- LiLaPdGe2 in I-4m2: r2SCAN calculated bandgap energy 0.00 eV
- Sr4Pd2Cu in Cm: r2SCAN ωp 2.48 eV, rms band velocity at the Fermi level 4.32 ×10⁵ m/s, ρλ 36.9 ×10⁻¹⁶ Ω m², minimum plasma frequency 2.00 eV, maximum plasma energy ħω_p 2.90 eV, product of bulk resistivity and mean free path (ρ0λ) along the optimal axis 27.6 ×10⁻¹⁶ Ω m²
- C12H12N2O6 in P-1: r²SCAN+rVV10 E_f -0.44 eV per atom
- Os2Al3 in I4/mmm: r2SCAN D(EF) 0.29 per eV per atom